First-principles data

Pb substituting for Sn (site 1 of 2) in MoPd12Sn3 (space group P4/mmm) (1 in 6) was studied in GGA-PBEsol, where its substitution energy E$_{sub}$ equals 1.03 eV.
Ruthenium replacing phosphorus in Ag$_{3}$PSe$_{4}$ (space group No. 31) (sublattice concentration 1/4) was studied in GGA-PBEsol, where its substitution energy E$_{sub}$ equals 1.16 eV.
Within HSE, palladium replacing cobalt in Ru$_{6}$CoAg (space group No. 123) (sublattice concentration 1/4) is found to have a substitution energy E$_{sub}$ of -0.34 eV.
Within HSE, lead replacing tantalum (site 2 of 2) in Ta$_{5}$Nb$_{3}$C$_{8}$ (space group No. 123) (sublattice concentration 1/10) is found to have a substitution energy E$_{sub}$ of 8.34 eV.
Bismuth replacing gallium in wolframite-type GaTaO$_{4}$ (sublattice concentration 1/4) was studied in r²SCAN, where its substitution energy E$_{sub}$ equals 3.16 eV.
Silver replacing palladium (next to 8 Pd and 4 Ti) in ScTiPd$_{6}$ (space group No. 123) (sublattice concentration 1/24) was studied in GGA-PBEsol (remark: doubtful), where its substitution energy E$_{sub}$ equals 0.48 eV.
Nitrogen replacing selenium (site 1 of 2) in 4Hb-TaSe$_{2}$ (sublattice concentration 1/24) was studied in r2SCAN+rVV10, where its substitution energy E$_{sub}$ equals 0.11 eV.
Ruthenium replacing osmium (site 2 of 2) in OsSi$_{2}$ (space group No. 64) (sublattice concentration 1/8) was studied in rVV10 (remark: doubtful: it includes the strain energy of another functional's geometry), where its substitution energy E$_{sub}$ equals -0.23 eV.
Nickel replacing zinc in Nb$_{2}$ZnAl$_{3}$ (space group No. 194) (sublattice concentration 1/6) was studied in r²SCAN, where its substitution energy E$_{sub}$ equals -1.48 eV.
Ag substituting for Pd (site 2 of 2) in NaPd3Ge2 (space group Imma) (1 in 18) was studied in SevenNet-0 (machine-learned potential), where its substitution energy E$_{sub}$ equals 0.99 eV.
Zn substituting for Ga (next to 2 N) in Ga4NAs3 (space group Amm2) (1 in 16) was studied in HSE, where its substitution energy E$_{sub}$ equals 0.13 eV.
Tin replacing gallium (site 1 of 5) in Ga$_{5}$AlP$_{3}$As$_{3}$ (space group No. 156) (sublattice concentration 1/15) was studied in GGA-PBEsol (remark: doubtful), where its substitution energy E$_{sub}$ equals 1.48 eV.